Simulation summary

| Formula | Symmetry | System | Method | Workfunction [eV] |
|---|---|---|---|---|
| HfCo2 | P63/mmc | (10-12) surface | r2SCAN meta-GGA | 3.78 |
| Hf<sub>3</sub>Te<sub>2</sub> | #139 | (001) surface | r²SCAN+rVV10 | 4.09 |
| IrNiP<sub>6</sub> | #12 | (100) surface | r2SCAN meta-GGA | 5.70 |
| Zr2As | I4/mmm | (110) surface | r²SCAN+rVV10 | 3.74 |
| Zr<sub>8</sub>Lu<sub>7</sub>N<sub>16</sub> | #166 | (0001) surface | GGA-PBEsol | 6.66 |
| PtGe<sub>5</sub>As<sub>2</sub> | #2 | (-111) surface | r²SCAN+rVV10 | 4.99 |
| Cu<sub>4</sub>NiGe | #129 | (102) surface | r2SCAN meta-GGA | 4.50 |
| RuZrAs | #189 | (10-11) surface | r2SCAN meta-GGA | 3.89 |
| Mg<sub>3</sub>Si<sub>2</sub> | #127 | (211) surface | r2SCAN meta-GGA | 3.84 |
| Ga<sub>7</sub>Nb<sub>3</sub>Li<sub>2</sub>O<sub>2</sub> | #51 | (001) surface | r2SCAN meta-GGA | 3.37 |
| GeSb | #166 | (0001) surface | r2SCAN meta-GGA | 4.97 |
| TiGeAs | P4/nmm | (111) surface | r2SCAN meta-GGA | 4.61 |